imidazole adsorbed on β-Si3N4(0001) with 6.0 NH2 and 6.0 NH per nm², coverage 0.67 × 10¹⁴ cm⁻², molecular state; r2SCAN+rVV10; q_ads (Bader, net) -0.05 e; shift in the local vacuum level above the surface upon adsorption 0.66 eV
SiH₃SiH₂* on Si-precovered Rh(111), 9.9 Si nm⁻², simulation cell of 1.01 nm² in the surface plane; rev-vdW-DF2; total net Bader charge summed over the adsorbate atoms 0.19 e; adsorption-induced work function change -0.27 eV; maximum harmonic vibrational wavenumber of the adsorbate 2163 1/cm
atomic H adsorbed on Ru(0001) precovered with 5.9 NH per nm², 1.02 nm² cell; rev-vdW-DF2; total net Bader charge summed over the adsorbate atoms -0.26 e; adsorption-induced work function change 0.03 eV; maximum harmonic vibrational wavenumber of the adsorbate 1177 1/cm
AlHMe2 adsorbed on bare RuAl(110), coverage 1.00 × 10¹⁴ cm⁻², molecular state; r2SCAN+rVV10 (remark: partly dissociated, with a bond stretched by over 18%; at best metastable, as a reacted form is lower in r2SCAN+rVV10); q_ads (Bader, net) 0.30 e; work function change upon adsorption 0.10 eV
GaN(0001) with NH₂ on three of every four top Ga atoms and NH₃ on the fourth, with adsorbed CF₂, coverage 0.95 × 10¹⁴ cm⁻², molecular state; r2SCAN+rVV10 (remark: the slab has an unscreened polarization field; at best metastable, as a reacted form is lower in r2SCAN+rVV10); q_ads (Bader, net) -0.36 e; shift in the local vacuum level above the surface upon adsorption 0.95 eV
P2 on Si-terminated MnP-type RhSi(011), axes b < a < c; rev-vdW-DF2; total net Bader charge summed over the adsorbate atoms -0.65 e; work function shift on adsorption at 1 adsorbate per 1.58 nm² 0.07 eV; maximum harmonic vibrational wavenumber of the adsorbate 366 1/cm
SiClOC(CH3)(CHC(CH3)(O)) adsorbed on Co/Si-terminated CoSi2(110); rev-vdW-DF2; total net Bader charge summed over the adsorbate atoms -1.28 e; work function shift on adsorption at 1 adsorbate per 1.21 nm² -0.29 eV; maximum harmonic vibrational wavenumber of the adsorbate 3052 1/cm
cyclo[CH(SiCl2)CHCHCHCH] adsorbed on Si-terminated tetragonal MoSi2(112); rev-vdW-DF2 (remark: the surface itself rearranges); total net Bader charge summed over the adsorbate atoms -2.47 e; work function shift on adsorption at 1 adsorbate per 1.24 nm² -0.08 eV; maximum harmonic vibrational wavenumber of the adsorbate 2981 1/cm
HfCp(NMe2)3 adsorbed on Si(100)-(2×1), with one F on each dimer atom, coverage 0.85 × 10¹⁴ cm⁻², molecular state; r2SCAN+rVV10 (remark: partly dissociated, with a bond stretched by over 18%; at best metastable, as a reacted form is lower in r2SCAN+rVV10); q_ads (Bader, net) 0.13 e; shift in the local vacuum level above the surface upon adsorption -1.49 eV
Ta(NH3)Br4 adsorbed on N-terminated ε-TaN(10-11); rev-vdW-DF2 (remark: some starts fell apart, so it may be short-lived); total net Bader charge summed over the adsorbate atoms -0.43 e; work function shift on adsorption at 1 adsorbate per 1.12 nm² 0.38 eV; maximum harmonic vibrational wavenumber of the adsorbate 3418 1/cm
Nb adatom on Si-terminated NbSi₂(101̄2); rev-vdW-DF2 (remark: the surface itself rearranges); total net Bader charge summed over the adsorbate atoms 0.61 e; work function shift on adsorption at 1 adsorbate per 1.53 nm² -0.21 eV; maximum harmonic vibrational wavenumber of the adsorbate 220 1/cm
Sn(NMe2)4 adsorbed on a free sheet of graphene, coverage 0.77 per nm², intact; r2SCAN+rVV10; q_ads (Bader, net) 0.01 e; work function change upon adsorption -0.20 eV
CH₂CHCH₂(ads) on NiAl(110) with Al/Ni termination; rev-vdW-DF2; total net Bader charge summed over the adsorbate atoms -0.70 e; work function shift on adsorption at 1 adsorbate per 0.94 nm² -0.51 eV; maximum harmonic vibrational wavenumber of the adsorbate 3064 1/cm
CH₄ adsorbed on the Mo(110) surface precovered with 5.3 × 10^14 CH₃/cm², simulation cell of 1.12 nm² in the surface plane; rev-vdW-DF2; total net Bader charge summed over the adsorbate atoms -0.01 e; adsorption-induced work function change -0.03 eV; maximum harmonic vibrational wavenumber of the adsorbate 3055 1/cm
AlCl₃ adsorbed on 4H-SiC(0001) with monolayer H termination of the top Si atoms, coverage 1.02 × 10¹⁴ cm⁻², molecular state; r2SCAN+rVV10; q_ads (Bader, net) -0.01 e; shift in the local vacuum level above the surface upon adsorption 0.77 eV
Ti(OMe)4 adsorbed on bare α-Al2O3(0001), coverage 0.73 × 10¹⁴ cm⁻², molecular state; r2SCAN+rVV10; q_ads (Bader, net) -0.31 e; shift in the local vacuum level above the surface upon adsorption -0.77 eV
SiF₃ adsorbed on Ni-terminated δ-Ni₂Si(100) (axes b < a < c); rev-vdW-DF2; total net Bader charge summed over the adsorbate atoms -0.14 e; work function shift on adsorption at 1 adsorbate per 1.05 nm² 0.78 eV; maximum harmonic vibrational wavenumber of the adsorbate 871 1/cm
EtOH adsorbed on fluorinated wurtzite ZnO(10-10), with 11.9 F per nm², coverage 0.75 per nm², intact; r2SCAN+rVV10 (remark: the surface is metastable, as it has a lower form); q_ads (Bader, net) 0.06 e; shift in the local vacuum level above the surface upon adsorption -0.50 eV
Ti(cyclo[CCHCHCHCHCH])(C6H6) adsorbed on Al-terminated γ-TiAl(110); rev-vdW-DF2; total net Bader charge summed over the adsorbate atoms -0.34 e; work function shift on adsorption at 1 adsorbate per 1.83 nm² -0.57 eV; maximum harmonic vibrational wavenumber of the adsorbate 3123 1/cm
CCHCH(C)O adsorbate on Ir(211); rev-vdW-DF2; total net Bader charge summed over the adsorbate atoms -1.11 e; work function shift on adsorption at 1 adsorbate per 1.09 nm² -0.37 eV; maximum harmonic vibrational wavenumber of the adsorbate 2999 1/cm
CH2 adsorbed on Co/Si-terminated CoSi(100) precovered with 15.4 Si per nm², 1.17 nm² cell; rev-vdW-DF2; total net Bader charge summed over the adsorbate atoms -1.27 e; adsorption-induced work function change -0.14 eV; maximum harmonic vibrational wavenumber of the adsorbate 3022 1/cm
adsorbed HCl on a bare β-Ga₂O₃ (010) surface, coverage 0.73 × 10¹⁴ cm⁻², molecular state; r2SCAN+rVV10 (remark: the surface is metastable, as it has a lower form; at best metastable, as a reacted form is lower in r2SCAN+rVV10); q_ads (Bader, net) 0.05 e; shift in the local vacuum level above the surface upon adsorption -0.37 eV
Al(CH₂CHCH₂)(C₂H₅)(ads) on RhAl(110) with Al/Rh termination; rev-vdW-DF2 (remark: a bond is so stretched that an adsorbate may be little more than its pieces); total net Bader charge summed over the adsorbate atoms 0.77 e; work function shift on adsorption at 1 adsorbate per 1.01 nm² -0.79 eV; maximum harmonic vibrational wavenumber of the adsorbate 3094 1/cm
CCHC adsorbate on a Si/Ti-terminated (131) slab of C54-type TiSi₂ (bulk axes a < b < c); rev-vdW-DF2; total net Bader charge summed over the adsorbate atoms -2.84 e; work function shift on adsorption at 1 adsorbate per 1.11 nm² 0.12 eV; maximum harmonic vibrational wavenumber of the adsorbate 2906 1/cm
SiCl(ads) on Si-terminated WSi₂(112), tetragonal phase; rev-vdW-DF2; total net Bader charge summed over the adsorbate atoms -0.08 e; work function shift on adsorption at 1 adsorbate per 1.24 nm² 0.09 eV; maximum harmonic vibrational wavenumber of the adsorbate 557 1/cm
ZnEt2 adsorbed on bare In0.5Ga0.5As(110), coverage 0.51 per nm², intact; r2SCAN+rVV10 (remark: the alloy is an ordered stand-in); q_ads (Bader, net) 0.00 e; shift in the local vacuum level above the surface upon adsorption -0.29 eV
EtSH adsorbed on bare monoclinic ZrO2(-111), coverage 0.75 × 10¹⁴ cm⁻², molecular state; r2SCAN+rVV10; q_ads (Bader, net) 0.04 e; shift in the local vacuum level above the surface upon adsorption -0.31 eV
NMe3 adsorbed on W(110), with half a layer of O in threefold hollows (2×1), coverage 0.88 × 10¹⁴ cm⁻², molecular state; r2SCAN+rVV10; q_ads (Bader, net) 0.12 e; work function change upon adsorption -0.94 eV
CH₂OH(ads) on Al-terminated CuAl₂(001), θ phase; rev-vdW-DF2; total net Bader charge summed over the adsorbate atoms -0.88 e; work function shift on adsorption at 1 adsorbate per 1.46 nm² -0.24 eV; maximum harmonic vibrational wavenumber of the adsorbate 3494 1/cm
Cp adsorbed on Ni/Si-terminated NiSi(010) (axes b < a < c); rev-vdW-DF2; total net Bader charge summed over the adsorbate atoms -1.73 e; work function shift on adsorption at 1 adsorbate per 1.16 nm² -0.66 eV; maximum harmonic vibrational wavenumber of the adsorbate 3088 1/cm
ZrCl4 adsorbed on hydroxylated hexagonal La2O3(0001), with 10.0 OH per nm², coverage 0.83 per nm², intact; r2SCAN+rVV10 (remark: one of several forms of this termination; the surface is metastable, as it has a lower form; a bond of the surface opens); q_ads (Bader, net) -0.36 e; shift in the local vacuum level above the surface upon adsorption 2.07 eV
Cu(111) with adsorbed cyclo-CH₂CH₂CH₂CH₂CH; rev-vdW-DF2; total net Bader charge summed over the adsorbate atoms -0.19 e; work function shift on adsorption at 1 adsorbate per 0.9 nm² -0.56 eV; maximum harmonic vibrational wavenumber of the adsorbate 2993 1/cm